Calculated properties

crystal  space group  system  functional  remark  E − E(Pm-3m) [meV atom⁻¹]
SnZrO₃ (tin zirconium oxide)  No. 99  -  r2SCANh  doubtful: it includes the strain energy of another functional's geometry  -134.0
Na₃SI  No. 221  initial space group R32  PW91  -  -0.22
tetragonal perovskite barium metatitanate  -  -  DFT (LDA)  -  -1.38
lead hafnium oxide (PbHfO₃)  No. 99  -  DFT (PBE)  -  -25.10